Computed values

Li2HfTa2Ir3Ga2As in Imm2, orthorhombic by HSE06 hybrid DFT → calculated min. direct gap 1.98 eV, ρ_calc 13.09 g/cm3
Mg4PdAu3 in Im-3m, cubic by r2SCAN meta-GGA → total magnetic moment per atom 0.00 μB per atom